DFT results

| formula | space group | case | functional | computed VBM–CBM gap [eV] |
|---|---|---|---|---|
| manganese tantalum selenide MnTaSe3 | P2_1/m | pressure: 2 GPa | HSE06 hybrid DFT | 0.0 |